First-principles data

When a C atom (in CH3; bonded to 3 H, and to Ga of the surface) of reacted GaMe3 (split into C2H6Ga (on O) and CH3 (on Ga)) on clean (010) surface of β-Ga₂O₃ (coverage 0.73 × 10¹⁴ cm⁻²) is calculated with HSE06 ΔSCF on r²SCAN+rVV10 geometries (remark: not checked against measurements; the surface is metastable, as it has a lower form; other products may be lower), the C 1s XPS chemical shift vs. gas-phase Ga(CH3)3 (C bonded to 3 H and Ga) is -0.44 eV.
When a surface Ru atom (bonded to H, 6 Al and 4 Ru; level with the adsorbate-free surface's top heavy atom) beside intact adsorbed dicobalt hexacarbonyl tert-butylacetylene on bare RuAl (110) substrate (coverage 1.00 × 10¹⁴ cm⁻²) is calculated with r²SCAN+rVV10 (remark: partly dissociated, with a bond stretched by over 18%; at best metastable, as a reacted form is lower), the bonded Ru–H distance is 1.98 Å, the d_min(Ru–Al) is 2.52 Å, the longest Ru-Al bond distance is 2.59 Å, the minimum bond distance r_min(Ru–Ru) is 2.98 Å and the longest Ru-Ru bond distance is 3.05 Å.
When the reaction O-H* + O-SiH2(NEt2)* → (O)2SiH2* + HNEt2 (later ligand exchange; following O-H* + SiH2(NEt2)2 → O-SiH2(NEt2)* + HNEt2; the grafted Si is bonded to one O of the surface) on hydroxylated HfO₂(1̄11) of the monoclinic phase, with 2.3 terminal and 2.3 bridging OH groups per nm² (simulation box cross-sectional area: 1.31 nm2) is calculated with HSE06-D3(BJ)//r²SCAN+rVV10 (remark: not checked against measurements; other bonds change too), the reaction energy to the separated products is 1.30 eV, the reaction energy to the bound products, pre-desorption is 0.50 eV and the desorption energy of the gas-phase product is 0.80 eV.
When In-site Cu in Al₃InAs₄ [P4̄3m, No. 215] (ordered alloy, under the most favorable growth conditions for the defect, Δμ_Cu = 0 eV and Δμ_In = -0.77 eV relative to the elemental phases) is calculated with r²SCAN with HSE06 band edges (remark: the defect may not keep this charge in a larger cell; not checked against measurements), the defect formation energy of the +2 charge state for E_F at the valence band edge is 2.33 eV.